Simulation summary

AgMg$_{4}$Pd$_{2}$Rh (R$\bar{3}$m), (0001)-plane biaxial strain: +3% by r2SCAN+rVV10 -> density of states within about 0.2 eV of the Fermi level 0.414 states/eV per atom
Eu$_{2}$N$_{2}$O$_{2}$Si (P$\bar{3}$m1), at p = 2 GPa by GGA-PBEsol -> density of states within about 0.2 eV of the Fermi level 1.451 states/eV per atom, spin polarisation near the Fermi level 99.65 %, largest spin moment on one atom 6.010 μB
GeNiV (P$\bar{6}$m2) by GGA-PBEsol -> density of states within about 0.2 eV of the Fermi level 1.067 states/eV per atom, mean Fermi velocity 1.826 10⁵ m/s
Ag$_{3}$Co$_{4}$Ni (R$\bar{3}$m), same cell size and shape as Co$_{4}$NiCu$_{3}$ by r2SCAN meta-GGA -> density of states within about 0.2 eV of the Fermi level 0.617 states/eV per atom, spin polarisation near the Fermi level -65.16 %, largest spin moment on one atom 1.793 μB
Al$_{2}$Ti (Cmmm) by GGA-PBEsol -> density of states within about 0.2 eV of the Fermi level 0.439 states/eV per atom
CFeY$_{2}$ (Immm), (001)-plane biaxial strain: +0.5% by r2SCAN meta-GGA -> density of states within about 0.2 eV of the Fermi level 0.478 states/eV per atom, mean Fermi velocity 3.374 10⁵ m/s, spin polarisation near the Fermi level -10.64 %, largest spin moment on one atom 1.831 μB
S$_{2}$Se$_{4}$Ti$_{2}$V (P3m1), same cell size and shape as Nb$_{2}$VS$_{2}$Se$_{4}$ by DFT-LDA -> density of states within about 0.2 eV of the Fermi level 0.491 states/eV per atom, spin polarisation near the Fermi level -23.36 %, largest spin moment on one atom 0.401 μB
AlIn$_{2}$N$_{4}$P (Pm), same cell size and shape as In$_{2}$AlBN$_{4}$ by DFT-LDA -> density of states within about 0.2 eV of the Fermi level 0.191 states/eV per atom
FeMn$_{2}$Sn (P4/mmm) by PBEsol+SOC -> density of states within about 0.2 eV of the Fermi level 0.816 states/eV per atom, largest spin moment on one atom 2.180 μB, largest orbital moment on one atom, in size 0.054 μB
Nb2C (P-3m1) by HSEsol -> density of states within about 0.2 eV of the Fermi level 0.225 states/eV per atom, mean Fermi velocity 3.875 10⁵ m/s
HfTiVSe6 (Cm), +1.5% uniaxial strain along [010] by BEEF-vdW -> density of states within about 0.2 eV of the Fermi level 0.510 states/eV per atom, spin polarisation near the Fermi level 78.14 %, largest spin moment on one atom 1.273 μB, energy relative to the unstrained cell 1.414 meV/atom, uniaxial stress, positive in tension 1.258 GPa
Cd$_{4}$Se$_{5}$Sn (I4/mmm), uniaxial strain ∥ [110]: +1.5% by r2SCAN+D3(BJ) -> density of states within about 0.2 eV of the Fermi level 0.118 states/eV per atom
K2AlF6 (P-3m1) by WC -> density of states within about 0.2 eV of the Fermi level 1.436 states/eV per atom
Heusler InNi$_{2}$U by HSE06 hybrid DFT (remark: doubtful: the cells may be in different spin or electronic states, so their differences needn't come from the stated change) -> density of states within about 0.2 eV of the Fermi level 0.970 states/eV per atom, mean Fermi velocity 2.489 10⁵ m/s
TaW$_{5}$Zr$_{4}$ (P4/mmm), same cell size and shape as TaNb$_{4}$W$_{5}$ by r2SCAN meta-GGA -> density of states within about 0.2 eV of the Fermi level 1.239 states/eV per atom
Cu$_{4}$Hg$_{5}$Mn (P4/mmm) by r2SCAN+SOC -> density of states within about 0.2 eV of the Fermi level 0.284 states/eV per atom, largest spin moment on one atom 4.139 μB, largest orbital moment on one atom, in size 0.009 μB
AgAl$_{5}$Cu$_{4}$ (P4/mmm), uniaxial strain ∥ [110]: -2.4% by HSEsol (remark: doubtful: it relaxed to a cell whose proportions differ from the given one's by over 8%) -> density of states within about 0.2 eV of the Fermi level 0.244 states/eV per atom, energy relative to the unstrained cell 2.929 meV/atom, uniaxial stress, positive in tension -2.911 GPa
MnNi$_{2}$ (P$\bar{3}$m1) by DFT-LDA (remark: not the ground state) -> density of states within about 0.2 eV of the Fermi level 1.570 states/eV per atom, mean Fermi velocity 2.394 10⁵ m/s, spin polarisation near the Fermi level 37.85 %, elastic constant C11 398.3 GPa, elastic constant C12 195.0 GPa, elastic constant C13 90.32 GPa
S$_{2}$Se$_{2}$Te$_{2}$Zr$_{3}$ (P$\bar{3}$m1), (0001)-plane biaxial strain: +2% by rev-vdW-DF2 -> density of states within about 0.2 eV of the Fermi level 0.198 states/eV per atom, energy relative to the unstrained cell 7.527 meV/atom, mean in-plane stress, positive in tension 2.229 GPa
CuPt$_{4}$Zn$_{3}$ (I4/mmm), (110)-plane biaxial strain: +1.5% by SOGGA -> density of states within about 0.2 eV of the Fermi level 0.288 states/eV per atom
F$_{5}$OV$_{2}$ (C2), (001)-plane biaxial strain: -1.2% by GGA-PBEsol -> density of states within about 0.2 eV of the Fermi level 0.546 states/eV per atom, spin polarisation near the Fermi level 100 %, energy relative to the unstrained cell 0.448 meV/atom, mean in-plane stress, positive in tension -0.412 GPa
AlCu$_{2}$Rh (Pmm2), (001)-plane biaxial strain: -2% by HSE06 hybrid DFT -> density of states within about 0.2 eV of the Fermi level 0.287 states/eV per atom, energy relative to the unstrained cell 9.949 meV/atom, mean in-plane stress, positive in tension -6.042 GPa
IrGe2 (Fm-3m) by BEEF-vdW -> density of states within about 0.2 eV of the Fermi level 0.419 states/eV per atom, mean Fermi velocity 7.185 10⁵ m/s, shear modulus (Hill average) 22.67 GPa, Young's modulus (Hill average) 64.26 GPa, elastic constant C11 156.1 GPa, elastic constant C12 115.7 GPa
TiSTe (P3m1), +2.4% biaxial strain in the (0001) plane by rev-vdW-DF2 -> density of states within about 0.2 eV of the Fermi level 0.481 states/eV per atom, energy relative to the unstrained cell 7.978 meV/atom, mean in-plane stress, positive in tension 2.545 GPa
Br$_{3}$Cl$_{3}$Fr$_{2}$Pt$_{2}$ (R$\bar{3}$m) by MVS (remark: doubtful: a missing or small moment may come from starting with too little spin, or none) -> density of states within about 0.2 eV of the Fermi level 0.240 states/eV per atom
Au$_{4}$Cd$_{3}$Sc$_{2}$ (P$\bar{3}$m1) by HSE06 hybrid DFT -> density of states within about 0.2 eV of the Fermi level 0.433 states/eV per atom
PtTe$_{4}$Ti (P2/m) by r2SCAN+D3(BJ) -> density of states within about 0.2 eV of the Fermi level 0.512 states/eV per atom
Co$_{2}$Nb$_{3}$Si$_{4}$Ta (C2) by HSE06 hybrid DFT -> density of states within about 0.2 eV of the Fermi level 0.433 states/eV per atom
IrSn$_{2}$ (C2/m) by GGA-PBEsol -> density of states within about 0.2 eV of the Fermi level 0.424 states/eV per atom
tetragonal Ba$_{2}$CaO$_{6}$Re by AM05 -> density of states within about 0.2 eV of the Fermi level 0.434 states/eV per atom
C$_{2}$Y$_{3}$ (R$\bar{3}$m), (11$\bar{2}$0)-plane biaxial strain: +0.8% by r2SCAN meta-GGA -> density of states within about 0.2 eV of the Fermi level 0.258 states/eV per atom
GaLuOY$_{6}$ (F$\bar{4}$3m) by LAK -> density of states within about 0.2 eV of the Fermi level 0.516 states/eV per atom